Computed values

Ta3Mo (space group I4/mmm, tetragonal)
functional: PBEsol
volume per atom: 17 Å^3/atom

TlGeSbBr6 (space group P312), (11-20) surface, 3.6 Å film
functional: r2SCAN+SOC
remark: doubtful: it includes the strain energy of another functional's geometry
surface energy per unit area: 0.1 J m-2